Simulation summary

Se on Si's site next to interstitial F in diamond cubic Si [Fd-3m] (net spin 0 μB at charge +1 and 1 μB at charge 0) was studied in r2SCAN (remark: it has rearranged away from the named sites; depends on the cell's size; such energies were too low in their lab check), where its vertical optical transition energy for electron ionization at q = 0 equals 0.06 eV, its vertical emission energy for radiative capture of a hole by the defect in charge state 0 equals 0.71 eV and its vertical photoionization energy for hole emission from charge state +1 equals 0.74 eV.
Within r2SCAN, Sn on Y's site in cubic Y2O3 [Ia-3] (on the Y site with 6 O neighbours at a mean 2.28 Å, net spin 0 μB at charge -1 and 1 μB at charge -2) (remark: one charge is never the lowest (negative U); such energies were too low in their lab check) is found to have a vertical optical transition energy for electron ionization at q = -2 of 1.41 eV.